Simulation summary

Formula  Symmetry  expt.  Functional  Result
phase III TlNO3  -  refractive index 1.817 (orthorhombic, at 589 nm)  r2SCAN shifted to the HSE06 gap  refractive index at long wavelengths 1.89; electronic permittivity 3.58; refractive index at 589 nm 1.94; birefringence at long wavelengths 0.060; birefringence at 589 nm 0.068; Abbe number 26
SrThCu2Si2  P-3m1, #164  -  DFT-HSE06  theoretical band gap 0.00 eV
BaSbO2Cl  Cmcm  -  r2SCAN shifted to the HSE06 gap  refractive index at long wavelengths 1.95; electronic permittivity 3.80; refractive index at 589 nm 2.00; birefringence at long wavelengths 0.109; birefringence at 589 nm 0.117; Abbe number 29
ScZr9Al2  P4/mmm, #123  -  DFT-r2SCAN  field gradient Vzz (Sc) -0.82 ×10²¹ V/m²; field gradient's asymmetry (Sc) 0.00; quadrupole coupling size (Sc) 4.38 MHz; highest NQR line (Sc) 0.939 MHz; field gradient Vzz (Al) 0.21 ×10²¹ V/m²; field gradient's asymmetry (Al) 0.00